Formula & Symmetry & System & Method & Substitution energy [eV] \\
\hline
Al2Bi2SrO7 & R32, rhombohedral & Sn dopant on a Bi site, 1 of 8 replaced & SevenNet-0 (machine-learned potential) & -0.2 \\